Calculated properties

r2SCAN+rVV10 gives an m-ZrO2 (-111) slab in vacuum (P21/c, 6 cation layers) (1 Zr of the outermost cation layer replaced by Ca, with 1 O vacancy, per 44 Å² cell, no adsorbates) (remark: this method missed its lab check) a segregation energy of calcium relative to the middle of the film, negative if favourable of -2.061 eV per Ca.